Simulation summary

Zn<sub>2</sub>Cd<sub>2</sub>Se<sub>3</sub>Te [P3m1, no. 156] by PBEsol0 → theoretical E<sub>g</sub> 1.3 eV
Co2Pt7 [Fmmm] by PBEsol → mean atomic volume 14 Å³/atom
FeAs<sub>3</sub>O<sub>7</sub> [C222<sub>1</sub>, no. 20] by PBEsol (remark: not the ground state) → mean atomic volume 11 Å³/atom
CaTlSn4 [Immm] by PBEsol → density of states within about 0.2 eV of the Fermi energy 0.494 states/eV per atom
MoCo3Si4 [R3] by PET-OMat-S (machine-learned potential) → incompressibility 184 GPa
ZnPt<sub>6</sub>Nb [P4/mmm, no. 123] by SevenNet-0 (machine-learned potential) → G<sub>VRH</sub> 48.46 GPa, Young's modulus (Voigt–Reuss–Hill average) 135.5 GPa, single-crystal elastic constant C11 267.0 GPa, single-crystal elastic constant C12 197.2 GPa, single-crystal elastic constant C13 195.6 GPa, single-crystal elastic constant C33 271.3 GPa
GaAlCo<sub>2</sub>Ta<sub>8</sub> [P422, no. 89], -3% biaxial strain in the (001) plane by HISS → density of states within about 0.4 eV of the Fermi energy 0.518 states/eV per atom, energy relative to the unstrained structure 45.99 meV per atom, mean in-plane stress (negative in compression) -15.75 GPa
AgNi<sub>3</sub> [Pmm2, no. 25] by SevenNet-l3i5 (machine-learned potential) → incompressibility 166 GPa